DFT results

formula, symmetry, functional, result
orthorhombic Zr₂Pt₄Al₃ intermetallic, "Cmce, #64", r2SCAN meta-GGA, interband ε2 (3 eV) 12; interband ε2 (5 eV) 10
tetragonal RhPd₆Au intermetallic, "P4/mmm, #123", r2SCAN meta-GGA, permittivity at 633 nm (ε1) -17; permittivity at 633 nm (ε2) 21
orthorhombic Sr₅YIn₆ intermetallic, "Immm, #71", r2SCAN meta-GGA, "electrons per atom (filled shells, Y 4d) 2.1; band centre from the Fermi level (filled shells, Y 4d) -1.99 eV; electrons per atom (filled shells, In 5s) 1.5; band centre from the Fermi level (filled shells, In 5s) -5.28 eV; electrons per atom (filled shells, In 5p) 2.6; band centre from the Fermi level (filled shells, In 5p) -1.43 eV"
monoclinic rubidium cerium fluoride Rb₅Ce₂F₁₂, "C2/m, #12", r²SCAN+U, spin polarisation of current 100 %